Simulation summary

Crystal & Symmetry & Theory & Remark & Result \\
\hline
cubic Hf$_3$N$_4$ & I-43d & r²SCAN & - & Frohlich mass (hole) 0.80 m_e; Frohlich mass (electron) 0.40 m_e \\
monoclinic LaSiP$_3$ & P2$_1$/c & r2SCAN with spin–orbit coupling & The undoped crystal's own electrons and holes change the coefficient by 10 μV/K or more up to 10¹⁸ per cm³ at 900 K, and the second set's often at heavier doping and lower temperature too. Those values hang on the gap, and on giving electrons and holes the same relaxation time. r2SCAN usually makes a gap too narrow. HSE06 gives these bands a gap of 1.27 eV & undoped carriers of each sign (600 K) 1.1e+16 per cm³; undoped carriers of each sign (900 K) 5.6e+17 per cm³ \\